First-principles data

At the r2SCAN level, Hg7ZnSe4Te4 (No. 156) shows a volume per atom of 31.7 Å³ per atom. At the LDA level, LiRbGeF6 (No. 149) shows a volume per atom of 14.5 Å³ per atom.